- Ca2Ge3NiPt4 (#115), neutral missing Ca atom (VCa), 30 atoms per supercell: OFR2 density of states within about 0.4 eV of the Fermi level 0.648 states/eV per atom
- Ti2Pt2NiCuAl2 (P-4m2), Ga substituting for Cu, 1 in 4: BEEF-vdW (remark: doubtful: it includes the strain energy of another functional's geometry) substitution energy 0.29 eV
- Mg2CuAl (P4mm): r²SCAN density of states within about 0.4 eV of the Fermi level 0.323 states/eV per atom
- Pd3Se4 (#166): r²SCAN+rVV10 lattice constant a 3.750 Å, lattice constant c 33.57 Å